Q: What does HSE06 give for the nitrogen-on-oxygen substitutional defect in InGaZnO4 (amorphous, 3 K/ps cooling) (original local environment of the O site: 1 Ga at 1.85 Å, 1 Zn at 1.96 Å, 2 In at 2.16 and 2.38 Å) (remark: a learned potential made the glass; not checked against measurements, and a related check on crystals missed; the RPA puts such levels lower in energy; one site in one model)?
A: The (-1/+1) CTL below the CBM is 1.28 eV.